Computed values

crystal, system, method, remark, result
Ta(N(CH3)2)2(NH) adsorbed on N-terminated ε-TaN(10-11), -, optB88-vdW//rev-vdW-DF2, the same calculation in rev-vdW-DF2 missed its lab check, formation energy w.r.t. Ta(s) + CH4(g) + NH3(g) + H2(g) -1.35 eV
F on O's site in amorphous In-Ga-Zn oxide (In:Ga:Zn = 2:2:1), "at an O site originally bonded to Ga at 1.93 Å, In at 2.09 Å, Zn at 2.15 Å, In at 2.15 Å, Fermi level at the conduction band minimum, against ½F2 and ½O2", r2SCAN, a learned potential made the glass; not checked against measurements; one site in one model, formation energy in charge state +1 -1.17 eV
surface-bound Al(CH3CH(CH2)CH3)I on the (110) facet of Al3Ti terminated by aluminum atoms, -, r²SCAN+rVV10//rev-vdW-DF2, "the same calculation in rev-vdW-DF2 missed its lab check; some starts fell apart, so it may be short-lived", formation energy w.r.t. Al(s) + CH4(g) + HI(g) + H2(g) 0.29 eV
Mo(NH2)Cl4 adsorbed on Mo/N-terminated β-Mo2N(001), -, RPBE//rev-vdW-DF2, the same calculation in rev-vdW-DF2 missed its lab check, formation energy w.r.t. Mo(s) + HCl(g) + NH3(g) + H2(g) -4.96 eV
interstitial fluorine in amorphous indium gallium oxide (In:Ga = 1:1), "at a site where it rests at charge -1 as a fluoride ion, with F bonded to In at 2.26 Å, In at 2.30 Å, Fermi level at the conduction band minimum, against ½F2", DD-PBE0, a learned potential made the glass; not checked against measurements; one site in one model, formation energy in charge state -1 -3.27 eV
Rh(CH3NC(CH2)NCH3) adsorbed on Si-terminated MnP-type RhSi(011) (axes b < a < c), -, r²SCAN+rVV10//rev-vdW-DF2, the same calculation in rev-vdW-DF2 missed its lab check, formation energy w.r.t. Rh(s) + CH4(g) + NH3(g) + H2(g) 3.97 eV
CH3CO adsorbed on Ru(0001) precovered with 13.8 O per nm², 1.02 nm² cell, RPBE//rev-vdW-DF2, the same calculation in rev-vdW-DF2 missed its lab check on clean surfaces, E_f [CH4(g)/H2O(g)/H2(g) reference] 3.99 eV; adsorption energy penalty vs. the clean surface (positive = weaker binding) 1.69 eV
"SiH2Cl–NiSi(010) adsorption system (nickel/silicon surface termination, Miller indices in the b < a < c setting)", -, optB88-vdW//rev-vdW-DF2, "the same calculation in rev-vdW-DF2 missed its lab check; some starts fell apart, so it may be short-lived", E_f [SiH4(g)/HCl(g)/H2(g) reference] -1.75 eV